## alpha-Ga2O3(0001) surface, 9.0 Å thick film
r²SCAN+D3(BJ) results
electron affinity: 3.52 eV
experiment: Ga2O3 (β): electron affinity 4 eV (bulk)

## tetragonal Pb1 Pd2 Y2(100) surface (P4/mbm), 7.7 Å thick film
GGA-PBEsol results
surface energy: 1.33 J m-2

## monoclinic Al2 In2 O1 S5 (C2), Sn incorporated on the In sublattice (SnIn), x_Sn = 25%
GGA-PBE results
calculated largest energy gap near the Fermi level: 0.444 eV
calculated HOMO-LUMO gap: 0.000 eV

## rhombohedral Al1 As1 In1 P1(11-20) surface (R3m), 10.1 Å thick film
PET-OMat-S+D3(BJ) (machine-learned potential) results
surface energy: 0.75 J m-2

## wurtzite MgTe(11-20) surface (P6_3mc), 4.6 Å thick film
LDA results
remark: doubtful: it includes the strain energy of another functional's geometry
surface energy: 0.40 J m-2

## orthorhombic P2 Te3(010) surface (Pnma), 3.8 Å thick film
HSE results
calculated Eg^dir: 2.076 eV

## MgO (Fm-3m), neutral O interstitial, 54-atom cell, Mg-rich
r²SCAN results
energy of formation: 8.92 eV

## trigonal Bi2 Mn1 V1(11-20) surface (P-3m1), 8.4 Å thick film
PET-OMat-S (machine-learned potential) results
surface energy: 0.73 J m-2

## tetragonal ordered ZnS0.5Se0.5 (P-4m2), Cd incorporated on the Zn sublattice (CdZn) (next to 4 S), substituted fraction x = 1/16
r²SCAN results
calculated largest energy gap near the Fermi level: 2.089 eV
calculated HOMO-LUMO gap: 2.089 eV

## orthorhombic Fe1 Ni3 (Pmmn)
GGA-PBE results
net magnetic moment μ: 1.15 Bohr magnetons per atom
experiment: Fe1 Ni3 (Cu3Au type, Pm-3m): saturation moment per atom 1.2 μB (ordered, approximate)

## Al4PAs2Sb (P3m1)
GGA-PBE results
remark: without LO-TO splitting
highest-frequency Γ mode without LO–TO splitting: 411 1/cm

## Bi2 Mn1 Te4, Ge incorporated on the Mn sublattice (GeMn) in a sheet, substituted fraction x = 1/4
LDA results
VBM depth below vacuum: 5.05 eV